β-ZrF4 (100) surface, reaction Zr* + 4 F* + 3 CH3OH(g) → Zr vacancy + ZrF(OCH3)3(g) + 3 HF(g) at a top Zr atom (originally bonded to 6 F), 1.54 nm² surface cell / rev-vdW-DF2//r2SCAN+rVV10 (remark: r2SCAN+rVV10 missed its lab check on which materials etch) / overall reaction energy per atom removed 3.83 eV
F-terminated wurtzite ZnO(10-10) with 11.9 F/nm², reaction Zn* + 2 F* + THF(g) → Zn vacancy + ZnF2(THF)(g) at a top Zn atom (originally bonded to 4 F and 1 O), 1.34 nm² surface cell / ωB97M-V//r2SCAN+rVV10 (remark: not checked against measurements; the surface is metastable, as it has a lower form) / overall reaction energy per atom removed 1.82 eV
fluorinated α-Al2O3(0001) with 15.3×10¹⁴ F/cm², reaction Al* + 3 F* + HCl(g) → Al vacancy + AlF2Cl(g) + HF(g) at a top Al atom (originally bonded to 3 O and 3 F), 1.37 nm² surface cell / HSE06-D3(BJ)//r2SCAN+rVV10 (remark: r2SCAN+rVV10 missed its lab check on which materials etch) / overall reaction energy per atom removed 4.76 eV
fluorinated (110)-oriented rutile SnO2 with a surface fluorine concentration of 9.3 atoms nm⁻², reaction Sn* + 4 F* + 2 HCOOH(g) → Sn vacancy + SnF2(HCOO)2(g) + 2 HF(g) at a top Sn atom (originally bonded to 5 O and 1 F), 1.29 nm² surface cell / rev-vdW-DF2//r2SCAN+rVV10 (remark: r2SCAN+rVV10 missed its lab check on which materials etch; sensitive to the slab's thickness) / overall reaction energy per atom removed 4.24 eV
bulk YF3 (Pnma), etch reaction YF3(s) + 2 H(Me2amd)(g) → YF(Me2amd)2(g) + 2 HF(g) (Me2amd = N,N'-dimethylacetamidinate) / rev-vdW-DF2//r2SCAN+rVV10 (remark: only r2SCAN+rVV10 has a lab check's verdict) / overall reaction energy per atom removed 4.59 eV
LaF3 (0001), reaction La* + 3 F* + H2O(g) → La vacancy + LaF2(OH)(g) + HF(g) at a top La atom (originally bonded to 9 F), 1.33 nm² surface cell / RPBE//r2SCAN+rVV10 (remark: r2SCAN+rVV10 missed its lab check on which materials etch) / overall reaction energy per atom removed 3.77 eV
α-AlF3(01-12) at its fivefold site, reaction Al* + 3 F* + 2 PMe3(g) → Al vacancy + AlF3(PMe3)2(g) at a top Al atom (originally bonded to 5 F), 1.92 nm² cell / RPBE//r2SCAN+rVV10 (remark: not checked against measurements) / overall reaction energy per atom removed 1.63 eV
β-PbF2(111), reaction Pb* + 2 F* + Al(CH3)3(g) → Pb vacancy + PbF(CH3)(g) + AlF(CH3)2(g) at a top Pb atom (originally bonded to 7 F), 1.35 nm² cell / rev-vdW-DF2//r2SCAN+rVV10 (remark: r2SCAN+rVV10 missed its lab check on which materials etch; the vacancy's form may be peculiar to r2SCAN+rVV10) / overall reaction energy per atom removed 2.79 eV
NiCl2(10-14), reaction Ni* + 2 Cl* + Hdmae(g) → Ni vacancy + NiCl(dmae)(g) + HCl(g) (dmae = 2-dimethylaminoethoxide) at a top Ni atom (originally bonded to 5 Cl), 1.44 nm² cell / r2SCAN+rVV10 (remark: this method missed its lab check on which materials etch) / overall reaction energy per atom removed 3.02 eV
LiF (100), reaction Li* + F* + pyridine(g) → Li vacancy + LiF(py)(g) (py = pyridine) at a top Li atom (originally bonded to 5 F), 1.18 nm² surface cell / r2SCAN+rVV10 (remark: not checked against measurements) / overall reaction energy per atom removed 3.21 eV
α-PdCl2, (110) surface, reaction Pd* + 2 Cl* + NH3(g) → Pd vacancy + PdCl2(NH3)(g) at a top Pd atom (originally bonded to 4 Cl), 1.55 nm² surface cell / r2SCAN+rVV10 (remark: not checked against measurements) / overall reaction energy per atom removed 3.56 eV
fluorine-terminated m-HfO2(-111) with a F surface density of 18.3 nm⁻², reaction Hf* + 4 F* + pyridine(g) → Hf vacancy + HfF4(py)(g) (py = pyridine) at a top Hf atom (originally bonded to already come out onto the surface, 6.3 Å from its site, and has 6 F), reconstructed surface, 1.31 nm² cell / ωB97M-V//r2SCAN+rVV10 (remark: not checked against measurements; the surface has many rebuilt forms, and lower ones may exist; the surface is metastable, as it has a lower form) / overall reaction energy per atom removed 1.76 eV